CsBeAl$_2$SbTe$_3$ (space group C222$_1$) by HSE06+D3 -> E$_{form}$ -0.6 eV per atom
AgCd$_3$InTeSe$_4$ (space group Cm) by r2SCAN+rVV10 -> density ρ 5.68 g/cm3, formation energy ΔE$_{cp}$ relative to the most competing phases 42 meV/atom, energy of cohesion 2.88 eV per atom
Cu$_3$Fe$_3$Ga$_2$Te$_8$ (space group P$\bar{4}$) by r²SCAN -> E$_{form}$ -0.2 eV per atom
ThNi$_3$ (space group Immm) by r2SCAN+rVV10 (remark: the magnetic order is undecided) -> absolute spin polarisation at the Fermi level 30 %, energetic preference for ferromagnetism over the lowest-lying alternative ordering 0.2 meV per magnetic atom